Computed values

According to HSE06-D3(BJ)//r²SCAN+rVV10, the etch step H2O2(g) → H2O (near the surface, with no covalent bond to it) + O (on the site's own Ge and its neighbour Si), with the surface's Ge-Si (the named bond) parted (the first reaction of H2O2 near the Ge-Si dimer bond of (*Si)2(*SiH)GeH; Ge in place of the reacting Si atom) on Si(100)-(2×1), with one H on each dimer atom (1.18 nm² cell) (remark: not checked against measurements) has an E_ads before reaction (negative = bound) of -0.20 eV and a ΔE_rxn (separated reactants → product) of -4.54 eV.